When CdGa2SiP4 in P-42m is calculated with r2SCAN, the net magnetic moment μ is 0.0 μB per atom.
When lithium selenoindate in #33 is calculated with r2SCAN+rVV10, the net magnetic moment μ is 0.0 μB per atom.
We ran r2SCAN on strontium metaborate in #61 and found that its net magnetic moment μ is 0.0 μB per atom.
We ran r2SCAN on CuAl$_3$Sb$_2$Te$_2$ in #115 and found that its net magnetic moment μ is 0.0 μB per atom.
When magnesium wolframate in #65 is calculated with r2SCAN, the net magnetic moment μ is 0.0 μB per atom.
We ran vdW-DF-cx on TiNb$_2$Te$_6$ in #12 and found that its net magnetic moment μ is 0.0 μB per atom.
When SrCuPt$_2$O$_6$ in #65 is calculated with r2SCAN+U, the net magnetic moment μ is 0.0 μB per atom.
When ZnSeO4 in I-4 is calculated with r2SCAN+rVV10, the net magnetic moment μ is 0.0 μB per atom.